With r2SCAN (our DFT code, four layers), we obtain for a -4.8%-strained aluminum (111) surface with adsorbed O atoms a O adsorption energy from 1/2 to 1 ML of -4.79 eV.
Calculations on O* on Rh_ML/Ir(111) after O2 exposure (7 L, T = 600 K) with kinetic Monte Carlo on r2SCAN (VASP) yield an oxygen coverage of 0.16 ML.
Calculations on a -3.5%-strained iridium (111) surface with adsorbed O atoms with the mean of r2SCAN and BEEF-vdW yield a O adsorption energy at 1/4 ML of -1.39 eV, a upright O vibration at 1/4 ML of 528 cm⁻¹ and an energy of swapping the top two layers under oxygen of 0.00 eV/atom.
With HSE06 (VASP, on a learned potential's structure), we obtain for Sb migrating via a 119° Si⁴⁺-O-Si⁴⁺ linkage (across linkage 1) in model A of the amorphous SiO2 network a migration barrier of 0.19 eV.
With the mean of r2SCAN and BEEF-vdW, we obtain for O/Pd(1 ML)/Ru(0001) (ε = +0.8%) a O adsorption energy at 1/4 ML of -0.77 eV, a O adsorption energy from 1/4 to 1/2 ML of -0.19 eV, a O adsorption energy from 1/2 to 1 ML of 1.06 eV, a change in work function at 1/4 ML of 0.96 eV, a upright O vibration at 1/4 ML of 450 cm⁻¹ and an energy of swapping the top two layers under oxygen of -0.091 eV/atom.
With r2SCAN (VASP, unrelaxed, k points: 4), we obtain for the B-on-Ge defect in atomic layer 3 (site 3, next to 2 Ge and 2 Si atoms) of the Si0.5Ge0.5/amorphous Ti0.50(Si,Ge)0.50 junction, sample 3 a segregation energy from the bulk of -0.07 eV and a shift of the electron barrier of 0.424 eV.
Calculations on Σ9(114) Cu GB + S_Cu (loose site) with PET-MAD (a learned potential, grain ang: 16, relaxed ang: 12) yield a segregation energy per defect of 0.23 eV, a boundary energy of 0.8 J/m² and an excess volume of 0.696 Å.
Calculations on the S-substituted (10-11) grain boundary of Ru (large-volume site) with LDA (Quantum ESPRESSO, on a learned potential's structure, mesh ang: 32) yield a segregation energy per defect of -0.49 eV and a boundary energy of 0.0500 J/m².
Calculations on Te hopping along O-Si⁴⁺-O at a Si(001)/SiO2 interface, model A (around 21: Si-O-Si 144° and 139°) with HSE06 yield a migration barrier of 1.26 eV.
Calculations on O on Ru(0001) exposed to 30 L O2 at 200 K with the mean of r2SCAN and BEEF-vdW yield an adsorption energy of the last O atoms of -1.43 eV and a mean O adsorption energy of -2.30 eV.
Calculations on a Σ5(210) CSL boundary in Co decorated with S at interstice no. 1 with r2SCAN yield a segregation energy per defect of -1.95 eV, a boundary energy of -0.83 J/m², an excess volume of 0.778 Å and a specific resistance of 1.349 fΩ m².
Calculations on P for Si in plane 4 (site 7, with 4 Si as neighbours) at a contact of amorphous Ti0.50Si0.50 on Si, wide sample 5 with r2SCAN (VASP, unrelaxed, cells: 2) yield a segregation energy from the bulk of -0.42 eV and a shift of the electron barrier of -0.497 eV.
Calculations on a Σ11(332) grain boundary in W with B in hole 2 and C in hole 3 and Si for its roomy atom with r2SCAN yield an excess volume of 1.22 Å and a specific resistance of 2.078 fΩ m².
Calculations on oxygen on +1.6%-strained Rh_ML/Ru/Ag(111) with RPA (GPAW, free layers: 2) yield a O adsorption energy from 1/2 to 1 ML of -1.10 eV.
With r2SCAN (VASP, free layers: 2, k points: 12, layers: 4, spin orbit: False), we obtain for O2 on O/Os(0001) (3/8 ML O*, remote from the pair) a O2 dissociation barrier of 0.00 eV, a O2 dissociative adsorption energy of -4.02 eV and a work function before O2 arrives of 5.59 eV.
With r2SCAN, we obtain for a Σ = 19 (331) grain boundary in Rh with O inserted into cavity 1 a segregation energy per defect of -1.54 eV, a boundary energy of -0.31 J/m² and an excess volume of 0.641 Å.
With HSE06 with spin–orbit coupling, we obtain for a substitutional indium impurity at the amorphous-Ti0.50Si0.50-on-Si contact (sample 19, atomic plane 2, Si site 4, first shell of 1 Ti and 4 Si) a segregation energy from the bulk of -1.27 eV and a shift of the electron barrier of 0.340 eV.
With HSE06 (VASP, free layers: 2, layers: 6), we obtain for O adsorbed on monolayer Pd on Ru/Ir(111) a O adsorption energy at 1/4 ML of -0.57 eV, a O adsorption energy from 1/4 to 1/2 ML of 0.04 eV and a change in work function at 1/4 ML of 1.4 eV.
Calculations on W Σ11(332) GB + B_i (site 2) + N_i (site 3) + P_W (loose site) with r2SCAN yield an excess volume of 1.21 Å and a specific resistance of 1.731 fΩ m².
Calculations on a (10-13) grain boundary in Ru with interstitial C at site 3 with r2SCAN (CP2K, on a learned potential's structure, mesh ang: 28, transmission mesh ang: 130) yield a specific resistance of 0.51 fΩ m².
With HSE06 (CP2K, on a learned potential's structure), we obtain for P migration in charge state +1 along the O-Si⁴⁺-O path at the Si(111)/SiO2 interface under +3.7% strain (model E, around site 28, Si-O-Si angles 149° and 148°) a formation energy relative to the atom in crystalline Si and a host with the same charge of 4.07 eV.
With kinetic Monte Carlo on BEEF-vdW (VASP), we obtain for O* on Pt_ML/Ir(111) after O2 exposure (30 L, T = 400 K) an oxygen coverage of 0.00 ML.
With MP2 (Psi4, basis: jun-cc-pV(Q+d)Z), we obtain for H3Si-OSiF splitting off SiO a barrier of 1.797 eV.
Calculations on O2 on 1 ML Pd/Os(0001) (clean surface) with the mean of r2SCAN and BEEF-vdW yield a O2 dissociation barrier of 0.46 eV, a O2 dissociative adsorption energy of -1.09 eV and a work function before O2 arrives of 5.10 eV.
With r2SCAN (our DFT code, on VASP's structure, k points: 4), we obtain for a substitutional boron impurity at the amorphous-Ti0.33Si0.67-on-Si contact (sample 3, atomic plane 1, Si site 2, first shell of 1 Ti and 4 Si) a segregation energy from the bulk of -0.55 eV and a shift of the electron barrier of 0.01 eV.
With HSE06 (our DFT code, unrelaxed), we obtain for the Ga-on-Ge defect in atomic layer 4 (site 3, next to 1 Ge and 3 Si atoms) of the Si0.5Ge0.5/amorphous Ti0.50(Si,Ge)0.50 junction, sample 4 a segregation energy from the bulk of -0.44 eV and a shift of the electron barrier of 0.684 eV.
With the mean of r2SCAN and BEEF-vdW, we obtain for O/Cu(111) a O adsorption energy at 1/4 ML of -1.55 eV, a O adsorption energy from 1/4 to 1/2 ML of -0.22 eV, a O adsorption energy from 1/2 to 1 ML of 1.20 eV, a change in work function at 1/4 ML of 0.98 eV, a upright O vibration at 1/4 ML of 461 cm⁻¹ and an energy of swapping the top two layers under oxygen of 0.00 eV/atom.
With BEEF-vdW (VASP), we obtain for O on Zr(0001) exposed to 13.2 L O2 at 300 K an adsorption energy of the last O atoms of -4.60 eV and a mean O adsorption energy of -5.43 eV.
Calculations on a Σ5 CSL boundary in Mo with a (210) boundary plane with r2SCAN (CP2K, on a learned potential's structure, mesh ang: 45, transmission mesh ang: 260) yield a specific resistance of 0.856 fΩ m².
With PET-MAD (a learned potential), we obtain for the O-doped Ru (10-14) GB (model 2, interstitial site 2) a segregation energy per defect of -1.89 eV and an excess volume of 0.378 Å.
With r2SCAN (our DFT code, on VASP's structure, k points: 4), we obtain for the Se-on-Ge defect in atomic layer 4 (site 3, next to 1 Ge and 3 Si atoms) of the Si0.5Ge0.5/amorphous Ti0.33(Si,Ge)0.67 junction, sample 4 a segregation energy from the bulk of -0.45 eV and a shift of the electron barrier of -0.313 eV.
With r2SCAN (our DFT code, on a learned potential's structure), we obtain for a Σ9(221) grain boundary in Rh with B in hole 1 and O in hole 2 and S in hole 3 a specific resistance of 0.86 fΩ m².